Calculated properties

- monoclinic ordered SnS₁.₇₅Te₀.₂₅ (Pm): OFR2 DOS within ~0.4 eV of E_F 0.098 states/eV per atom